Compound; Symmetry; Case; Theory; Magnetic moment [μB per atom]
MnTe; P63/mmc; +2.25% shear strain between [0001] and [1-100]; PBE; 0.00